First-principles data

We ran rVV10 on a neutral selenium vacancy (site 2 of 2) in Hg6SSe2Te3 (P3m1, no. 156) (supercell of 36 atoms) and found that its computed HOMO-LUMO energy gap ΔE_HL is 0.000 eV.
We ran LDA on a neutral Cu interstitial in Ge2BiSb3Te8 (Pm) (28-atom cell) and found that its computed HOMO-LUMO energy gap ΔE_HL is 0.000 eV.
When the neutral lithium interstitial in FeNaO2 (P41212, no. 92) (supercell of 32 atoms) is calculated with PBE0, the computed HOMO-LUMO energy gap ΔE_HL is 1.839 eV, the M_tot per cell is 1 μ_B and the maximum site-projected spin moment is 4.006 μ_B.
We ran PBE+D3(BJ) on Zn6S4SeTe (P3m1, no. 156) and found that its computed HOMO-LUMO energy gap ΔE_HL is 0.137 eV.